- amorphous MoO₃ surface bearing 4.1 OH groups per square nanometer, a model of the native oxide on Mo metal, reaction O-H* + HfCl4 → O-HfCl3* + HCl at a full inhibitor layer of bis(dimethylamino)dimethylsilane (bound by SiMe2(NMe2)2 + H* → SiC4H12N* + C2H7N; 2.0 per nm²), less one molecule per cell,, 10 Pa gas pressure, 1.46 nm² cell: transition-state theory on rev-vdW-DF2//r²SCAN+rVV10 (remark: not checked against measurements; an unconfirmed saddle; one patch of a glass that a learned potential made; with estimated vibrations) Arrhenius Ea of the reaction from the adsorbed state at 250 °C 0.44 eV, lg(k/s⁻¹) for the reaction starting from the adsorbed state, 250 °C 8.9, log10 of the back-reaction rate constant in s⁻¹ at 250 °C 12.3, log10 of the fraction of impinging molecules that react at 250 °C -0.1
- disordered RuO₂ on Ru(0001) with an OH density of 3.8 nm⁻² (ruthenium native-oxide model), reaction [C4H9O3P]H* + Ru(EtCp)2 → [C4H9O3P]Ru(EtCp)* + EtCpH (Ru(EtCp)2 = bis(ethylcyclopentadienyl)ruthenium) at a full inhibitor layer of butylphosphonic acid (bound by BuPO3H2 + OH* → PC4H10O3* + H2O; 3.8 per nm²), less one molecule per cell,, 10 Pa gas pressure, 1.57 nm² cell: transition-state theory on r²SCAN+rVV10 (remark: not checked against measurements; from a constrained structure, not a true saddle; one patch of a glass that a learned potential made; the reference layer relaxed to a lower form; with estimated vibrations) Arrhenius Ea of the reaction from the adsorbed state at 250 °C 2.17 eV, log10 of the prefactor of the reaction from the adsorbed state in s⁻¹ at 250 °C 13.5, lg(k/s⁻¹) for the reaction starting from the adsorbed state, 250 °C -7.4, log10 of the back-reaction rate constant in s⁻¹ at 250 °C 3.2